DFT results

[r²SCAN+rVV10] Tl3Cr2NpSe6 [#12]: resistivity times mean free path along worst axis = 235 ×10⁻¹⁶ Ω m², spin polarisation of current = 100 %
[DFT (r2SCAN)] CmCu2P2 [#164]: colour CIELAB (L*) = 69, colour CIELAB (a*) = 0.00, colour CIELAB (b*) = 0.00, colour CIELAB (C*) = 0.00
[DFT (r2SCAN)] Tl3Pu2VS6 [C2/m]: sizes of spin moments (with spin-orbit coupling, Pu) = 4.45 μB, sizes of spin moments (with spin-orbit coupling, V) = 2.08 μB, net spin moment (with spin-orbit coupling) = 11.69 μB per formula unit
[r²SCAN+rVV10] Tl2Sr3Br8 [C2/m]: electron density of states mass = 0.54 m_e, effective density of conduction states at 300 K = 1e+19 per cm³, distance to the next conduction band = 0.52 eV, hole mass = 2.8 m_e, hole density of states mass = 5.4 m_e, effective density of valence states at 300 K = 3.1e+20 per cm³
[r²SCAN+U] Rb2NpI2Cl4 [I4/mmm]: mean Bader basin volume (Rb) = 32.3 Å³, mean Bader basin volume (Np) = 19.0 Å³, mean Bader basin volume (I) = 52.0 Å³, mean Bader basin volume (Cl) = 36.7 Å³
[r²SCAN+rVV10] Ti3Te2 [I4/mmm]: log moment slope with log volume = 1.02, hydrostatic bulk modulus = 40.9 GPa
[r²SCAN+rVV10] BaAgP [#194]: gap slope with pressure = -4.0 meV/GPa, calculated gap slope with log volume = 0.23 eV, calculated least direct gap slope with log volume = -3.38 eV, hydrostatic bulk modulus = 57.5 GPa
[DFT (r2SCAN)] BaCd(SO4)2 [#12]: electrons per atom (filled shells, O 2p) = 5.0, band centre from the valence band top (filled shells, O 2p) = -2.77 eV
[r²SCAN+rVV10] CrNbSe4 [#187]: states at the Fermi level per eV per atom of its element (Cr 3d) = 0.73, states at the Fermi level per eV per atom of its element (Nb 4d) = 0.21, states at the Fermi level per eV per atom of its element (Se 4p) = 0.19
[DFT (r2SCAN)] YScPdPt [#216]: unscreened plasma energy of free electrons = 5.99 eV, lowest plasmon = 11.96 eV, plasmonic quality −ε1/ε2 at 633 nm = 0.56, sunlight absorbed by an opaque piece = 38 %, daylight through a 10 nm film = 47 %, mean interband ε2 from 800 to 2500 nm = 17
[DFT (r2SCAN)] PuCuPO [#129]: site moments (Pu) = 3.94 μB, site moments (Cu) = -0.08 μB, site moments (P) = -0.11 μB, site moments (O) = -0.05 μB
[DFT (r2SCAN)] PdPtAuZn [#99]: quadrupole coupling size (Zn) = 2.69 MHz, highest NQR line (Zn) = 0.808 MHz
[r²SCAN+rVV10] Tl2HgCl3F [Immm]: nearest neighbours (Hg–F) = 2.25 Å, nearest neighbours (Hg–Cl) = 2.59 Å, nearest neighbours (Tl–Cl) = 3.09 Å
[DFT (r2SCAN)] Pt5Cu4Ga [#123]: field gradient Vzz (Ga) = -4.89 ×10²¹ V/m², field gradient's asymmetry (Ga) = 0.00, quadrupole coupling size (Ga) = 20.2 MHz, highest NQR line (Ga) = 10.1 MHz
[DFT (r2SCAN)] Ca5PdGa2 [#140]: width of hyperbolic range = 0.00 eV, mean interband ε2 from 800 to 2500 nm = 33
[DFT (r2SCAN)] La3RhAu [#63]: interband ε2 (0.5 eV) = 81, interband ε2 (0.75 eV) = 58, interband ε2 (1 eV) = 37, interband ε2 (1.25 eV) = 30, interband ε2 (1.5 eV) = 24, interband ε2 (2 eV) = 12
[r²SCAN+rVV10] Rb3BP2 [#15]: nearest neighbours (B–P) = 1.77 Å, nearest neighbours (Rb–B) = 3.18 Å
[DFT (r2SCAN)] Sc4GaBiO [#63]: states at the Fermi level per eV per atom of its element (Sc 3d) = 0.84, states at the Fermi level per eV per atom of its element (Ga 4s) = 0.006, states at the Fermi level per eV per atom of its element (Ga 4p) = 0.27, states at the Fermi level per eV per atom of its element (Bi 6s) = 0.005, states at the Fermi level per eV per atom of its element (Bi 6p) = 0.096, states at the Fermi level per eV per atom of its element (O 2p) = 0.045
[r²SCAN+rVV10] C13H15Fe2O6PS2 [#2]: energy above hull = 259 meV/atom, cohesive energy = 4.78 eV/atom, density = 1.88 g/cm³
[GW (G0W0 from HSE06)] AgVTeO6 [#163]: quasiparticle weight at valence top = 0.72, quasiparticle weight at conduction bottom = 0.73
[hybrid DFT (HSE06)] Fr4NaHg3F12 [Im-3m]: sizes of the largest moments within atomic spheres (Hg) = 0.11 μB
[r²SCAN+rVV10] Cs3Sb2Br6Cl3 [#164]: field gradient Vzz (Sb) = -4.46 ×10²¹ V/m², field gradient's asymmetry (Sb) = 0.00, quadrupole coupling size (Sb) = 58.5 MHz, highest NQR line (Sb) = 17.6 MHz, field gradient Vzz (Br) = 30.6 ×10²¹ V/m², field gradient's asymmetry (Br) = 0.00
[DFT (r2SCAN)] Ag6Se2S [#136]: hole mass (in the ab plane) = 0.60 m_e, hole mass (along c) = 0.40 m_e
[DFT (r2SCAN)] calcite-type ScBO3 [R-3c]: quadrupole coupling size (B) = 2.72 MHz, highest NQR line (B) = 1.36 MHz, field gradient Vzz (O) = -5.71 ×10²¹ V/m², field gradient's asymmetry (O) = 0.89, quadrupole coupling size (O) = 3.53 MHz, highest NQR line (O) = 0.953 MHz
[r²SCAN+rVV10] Rb2PaNpSe4 [#10]: electrons per atom (filled shells, Rb 4p) = 6.0, band centre from the Fermi level (filled shells, Rb 4p) = -12.61 eV, electrons per atom (filled shells, Pa 6d) = 2.4, electrons per atom (filled shells, Pa 5f) = 1.8, band centre from the Fermi level (filled shells, Pa 5f) = -1.04 eV, electrons per atom (filled shells, Np 6d) = 2.0
[r²SCAN+rVV10] RbBrCl2 [R-3m]: nearest neighbours (Br–Cl) = 2.40 Å, nearest neighbours (Rb–Cl) = 3.35 Å
[DFT (r2SCAN)] ScHf2Co [#62]: permittivity at 633 nm (ε1) = 0.31, permittivity at 633 nm (ε2) = 24
[DFT (r2SCAN)] Zr6Ni16Ga7 [#225]: volume = 13.5 Å³ per atom
[r²SCAN+rVV10] AcZnGeI [#166]: volume = 31.0 Å³ per atom
[hybrid DFT (HSE06)] GdRhAsO [#129]: calculated band gap = 0.00 eV
[DFT (r2SCAN)] Mn2NiRh5B2 [P4/mbm]: quadrupole coupling size (Ni) = 7.81 MHz, highest NQR line (Ni) = 3.92 MHz, field gradient Vzz (B) = 0.41 ×10²¹ V/m², field gradient's asymmetry (B) = 0.34, quadrupole coupling size (B) = 0.399 MHz, highest NQR line (B) = 0.204 MHz
[DFT (r2SCAN)] TiNi4Zn [#216]: bulk modulus = 195 GPa